crystal & symmetry & method & volume [Å³ per atom] \\
\hline
cubic CaZrF6 & Fm-3m & HSE & 20 \\